DFT results

Calculations on La3CO2 in P-3m1 with r2SCAN yield a real relative permittivity (n² − k²) at 633 nm of 3.1 and an absorptive part ε<sub>2</sub> of the complex permittivity for 633 nm light of 3.7.

With r2SCAN+U, we obtain for CeO<sub>4</sub>Pu<sub>2</sub> in Fd-3m, no. 227 a real relative permittivity (n² − k²) at 633 nm of 3.8 and an absorptive part ε<sub>2</sub> of the complex permittivity for 633 nm light of 4.0.

With r2SCAN, we obtain for In<sub>5</sub>PdSr in P4/mmm, no. 123 a real relative permittivity (n² − k²) at 633 nm of -20 and an absorptive part ε<sub>2</sub> of the complex permittivity for 633 nm light of 20.

With r2SCAN+U+rVV10, we obtain for Br<sub>4</sub>ClMnTl<sub>2</sub> in P4/mmm, no. 123 a real relative permittivity (n² − k²) at 633 nm of 3.5 and an absorptive part ε<sub>2</sub> of the complex permittivity for 633 nm light of 0.43.

Calculations on AsCHf<sub>3</sub> in Cmcm, no. 63 with r2SCAN yield a real relative permittivity (n² − k²) at 633 nm of 1.8 and an absorptive part ε<sub>2</sub> of the complex permittivity for 633 nm light of 20.

With r2SCAN, we obtain for AsIrY in P-62m, no. 189 a real relative permittivity (n² − k²) at 633 nm of 6.4 and an absorptive part ε<sub>2</sub> of the complex permittivity for 633 nm light of 17.

With r2SCAN, we obtain for Os<sub>3</sub>W in P6<sub>3</sub>/mmc, no. 194 a real relative permittivity (n² − k²) at 633 nm of 6.3 and an absorptive part ε<sub>2</sub> of the complex permittivity for 633 nm light of 19.

With r2SCAN, we obtain for GaSm in Cmcm, no. 63 a real relative permittivity (n² − k²) at 633 nm of 3.0 and an absorptive part ε<sub>2</sub> of the complex permittivity for 633 nm light of 14.

Calculations on NiRh4Pd in P4/mmm with r2SCAN yield a real relative permittivity (n² − k²) at 633 nm of -27 and an absorptive part ε<sub>2</sub> of the complex permittivity for 633 nm light of 28.

With r2SCAN, we obtain for BFe<sub>2</sub>PSc in I4mm, no. 107 a real relative permittivity (n² − k²) at 633 nm of 1.8 and an absorptive part ε<sub>2</sub> of the complex permittivity for 633 nm light of 19.

Calculations on Bi<sub>4</sub>MgSr<sub>2</sub>Zn in I-4m2, no. 119 with r2SCAN+rVV10 yield a real relative permittivity (n² − k²) at 633 nm of 10 and an absorptive part ε<sub>2</sub> of the complex permittivity for 633 nm light of 5.4.

With r2SCAN, we obtain for AgCu<sub>2</sub>Y<sub>2</sub> in Cmmm, no. 65 a real relative permittivity (n² − k²) at 633 nm of -7.7 and an absorptive part ε<sub>2</sub> of the complex permittivity for 633 nm light of 8.3.

With r2SCAN, we obtain for MgS<sub>4</sub>Zr<sub>2</sub> in P2/m, no. 10 a real relative permittivity (n² − k²) at 633 nm of 3.1 and an absorptive part ε<sub>2</sub> of the complex permittivity for 633 nm light of 0.71.

With r2SCAN, we obtain for Cu<sub>2</sub>Hf<sub>4</sub>S in C2/m, no. 12 a real relative permittivity (n² − k²) at 633 nm of -0.79 and an absorptive part ε<sub>2</sub> of the complex permittivity for 633 nm light of 16.

Calculations on Ga<sub>3</sub>Zn<sub>7</sub> in P-1, no. 2 with r2SCAN yield a real relative permittivity (n² − k²) at 633 nm of -20 and an absorptive part ε<sub>2</sub> of the complex permittivity for 633 nm light of 35.

Calculations on ScTi<sub>2</sub>Zn<sub>3</sub> in P4/mmm, no. 123 with r2SCAN yield a real relative permittivity (n² − k²) at 633 nm of 0.71 and an absorptive part ε<sub>2</sub> of the complex permittivity for 633 nm light of 20.